First-principles data

Compound  Space group  Method  Result
Sr₂Cu₃Si₂  C2/m  DFT (r2SCAN)  free-carrier plasma frequency 3.89 eV; v_F,rms 5.11 ×10⁵ m/s; λ × ρ_0 17.9 ×10⁻¹⁶ Ω m²; ħω_p,min 2.86 eV; plasma frequency along the direction where it is highest 4.99 eV; resistivity × MFP along the best axis 11.9 ×10⁻¹⁶ Ω m²
UCI  C2/m  r²SCAN+rVV10  free-carrier plasma frequency 0.75 eV; v_F,rms 1.32 ×10⁵ m/s; λ × ρ_0 129 ×10⁻¹⁶ Ω m²; ħω_p,min 0.06 eV; plasma frequency along the direction where it is highest 1.18 eV; resistivity × MFP along the best axis 52.8 ×10⁻¹⁶ Ω m²
LaGeS₃  Pna2₁  DFT (r2SCAN)  free-carrier plasma frequency 1.08 eV; v_F,rms 3.93 ×10⁵ m/s; λ × ρ_0 189 ×10⁻¹⁶ Ω m²; ħω_p,min 0.36 eV; plasma frequency along the direction where it is highest 1.76 eV; resistivity × MFP along the best axis 75.6 ×10⁻¹⁶ Ω m²
AgInSn  Cm  DFT (r2SCAN)  free-carrier plasma frequency 5.42 eV; v_F,rms 9.72 ×10⁵ m/s; λ × ρ_0 17.3 ×10⁻¹⁶ Ω m²; ħω_p,min 4.17 eV; plasma frequency along the direction where it is highest 5.96 eV; resistivity × MFP along the best axis 14.3 ×10⁻¹⁶ Ω m²
PrRh₂Ge₂  I4/mmm  DFT (r2SCAN)  free-carrier plasma frequency 4.03 eV; v_F,rms 4.39 ×10⁵ m/s; λ × ρ_0 15.8 ×10⁻¹⁶ Ω m²; ħω_p,min 3.36 eV; plasma frequency along the direction where it is highest 5.12 eV; resistivity × MFP along the best axis 11.0 ×10⁻¹⁶ Ω m²
Mg2IrPd  Fm-3m  DFT (r2SCAN)  free-carrier plasma frequency 6.55 eV; v_F,rms 8.40 ×10⁵ m/s; λ × ρ_0 10.4 ×10⁻¹⁶ Ω m²
Zr2TiZn5  I4/mmm  DFT (r2SCAN)  free-carrier plasma frequency 3.11 eV; v_F,rms 4.16 ×10⁵ m/s; λ × ρ_0 21.9 ×10⁻¹⁶ Ω m²; ħω_p,min 1.77 eV; plasma frequency along the direction where it is highest 3.59 eV; resistivity × MFP along the best axis 16.5 ×10⁻¹⁶ Ω m²
Sr₂Ag₂Al  C2/m  DFT (r2SCAN)  free-carrier plasma frequency 2.96 eV; v_F,rms 3.97 ×10⁵ m/s; λ × ρ_0 24.8 ×10⁻¹⁶ Ω m²; ħω_p,min 2.23 eV; plasma frequency along the direction where it is highest 3.36 eV; resistivity × MFP along the best axis 20.1 ×10⁻¹⁶ Ω m²
Ta₃Ru₄Zn  P4/mmm  DFT (r2SCAN)  free-carrier plasma frequency 3.39 eV; v_F,rms 3.63 ×10⁵ m/s; λ × ρ_0 17.8 ×10⁻¹⁶ Ω m²; ħω_p,min 3.21 eV; plasma frequency along the direction where it is highest 3.47 eV; resistivity × MFP along the best axis 16.8 ×10⁻¹⁶ Ω m²
B2 MnNi  Pm-3m  DFT (r2SCAN)  free-carrier plasma frequency 6.35 eV; v_F,rms 6.18 ×10⁵ m/s; λ × ρ_0 9.95 ×10⁻¹⁶ Ω m²; transport spin polarisation 80 %
CoIr3  C2/m  DFT (r2SCAN)  free-carrier plasma frequency 5.18 eV; v_F,rms 4.15 ×10⁵ m/s; λ × ρ_0 8.45 ×10⁻¹⁶ Ω m²; ħω_p,min 3.60 eV; plasma frequency along the direction where it is highest 6.92 eV; resistivity × MFP along the best axis 5.09 ×10⁻¹⁶ Ω m²
Hf₃Al₄C₆  R3̄m  DFT (r2SCAN)  free-carrier plasma frequency 2.64 eV; v_F,rms 4.79 ×10⁵ m/s; λ × ρ_0 38.6 ×10⁻¹⁶ Ω m²; ħω_p,min 0.76 eV; plasma frequency along the direction where it is highest 3.18 eV; resistivity × MFP along the best axis 26.9 ×10⁻¹⁶ Ω m²
Pd₄GaSn₂  P1  DFT (r2SCAN)  free-carrier plasma frequency 4.05 eV; v_F,rms 6.10 ×10⁵ m/s; λ × ρ_0 19.8 ×10⁻¹⁶ Ω m²; ħω_p,min 3.71 eV; plasma frequency along the direction where it is highest 4.42 eV; resistivity × MFP along the best axis 16.7 ×10⁻¹⁶ Ω m²
Ni₅PdS₈  F4̄3m  DFT (r2SCAN)  free-carrier plasma frequency 2.86 eV; v_F,rms 3.49 ×10⁵ m/s; λ × ρ_0 22.9 ×10⁻¹⁶ Ω m²; transport spin polarisation 57 %
PbCr₅Se₈  C2/m  DFT (r2SCAN)  free-carrier plasma frequency 1.78 eV; v_F,rms 3.50 ×10⁵ m/s; λ × ρ_0 75.2 ×10⁻¹⁶ Ω m²; ħω_p,min 0.75 eV; plasma frequency along the direction where it is highest 2.79 eV; resistivity × MFP along the best axis 43.4 ×10⁻¹⁶ Ω m²
NbMoPt₆  Pmm2  DFT (r2SCAN)  free-carrier plasma frequency 3.31 eV; v_F,rms 3.43 ×10⁵ m/s; λ × ρ_0 17.2 ×10⁻¹⁶ Ω m²; ħω_p,min 1.98 eV; plasma frequency along the direction where it is highest 4.40 eV; resistivity × MFP along the best axis 10.1 ×10⁻¹⁶ Ω m²
AgSb₃  R3̄m  r²SCAN+rVV10  free-carrier plasma frequency 7.81 eV; v_F,rms 11.3 ×10⁵ m/s; λ × ρ_0 9.78 ×10⁻¹⁶ Ω m²; ħω_p,min 7.54 eV; plasma frequency along the direction where it is highest 8.33 eV; resistivity × MFP along the best axis 9.04 ×10⁻¹⁶ Ω m²
CaCu₂Al₅  Immm  DFT (r2SCAN)  free-carrier plasma frequency 5.21 eV; v_F,rms 8.28 ×10⁵ m/s; λ × ρ_0 16.2 ×10⁻¹⁶ Ω m²; ħω_p,min 4.58 eV; plasma frequency along the direction where it is highest 6.17 eV; resistivity × MFP along the best axis 12.1 ×10⁻¹⁶ Ω m²
Y₄HfAs₅  I4/m  DFT (r2SCAN)  free-carrier plasma frequency 3.42 eV; v_F,rms 7.44 ×10⁵ m/s; λ × ρ_0 31.7 ×10⁻¹⁶ Ω m²; ħω_p,min 3.35 eV; plasma frequency along the direction where it is highest 3.54 eV; resistivity × MFP along the best axis 29.4 ×10⁻¹⁶ Ω m²
Ru2Rh2Pt  P-3m1  DFT (r2SCAN)  free-carrier plasma frequency 7.07 eV; v_F,rms 5.37 ×10⁵ m/s; λ × ρ_0 5.66 ×10⁻¹⁶ Ω m²; ħω_p,min 4.82 eV; plasma frequency along the direction where it is highest 7.97 eV; resistivity × MFP along the best axis 4.53 ×10⁻¹⁶ Ω m²
SrIrIn  Pnma  DFT (r2SCAN)  free-carrier plasma frequency 3.62 eV; v_F,rms 5.44 ×10⁵ m/s; λ × ρ_0 21.7 ×10⁻¹⁶ Ω m²; ħω_p,min 3.36 eV; plasma frequency along the direction where it is highest 4.07 eV; resistivity × MFP along the best axis 16.8 ×10⁻¹⁶ Ω m²
Y₄PS₃  I4/mmm  DFT (r2SCAN)  free-carrier plasma frequency 5.36 eV; v_F,rms 7.91 ×10⁵ m/s; λ × ρ_0 14.4 ×10⁻¹⁶ Ω m²; ħω_p,min 3.97 eV; plasma frequency along the direction where it is highest 5.93 eV; resistivity × MFP along the best axis 12.1 ×10⁻¹⁶ Ω m²
Y₂Cu₃Ga  Fmmm  DFT (r2SCAN)  free-carrier plasma frequency 4.10 eV; v_F,rms 4.34 ×10⁵ m/s; λ × ρ_0 14.0 ×10⁻¹⁶ Ω m²; ħω_p,min 3.67 eV; plasma frequency along the direction where it is highest 4.49 eV; resistivity × MFP along the best axis 12.8 ×10⁻¹⁶ Ω m²
Ba3Ce2PaP6  C2/m  r²SCAN+rVV10  free-carrier plasma frequency 0.19 eV; v_F,rms 0.17 ×10⁵ m/s; λ × ρ_0 251 ×10⁻¹⁶ Ω m²; ħω_p,min 0.13 eV; plasma frequency along the direction where it is highest 0.21 eV; resistivity × MFP along the best axis 201 ×10⁻¹⁶ Ω m²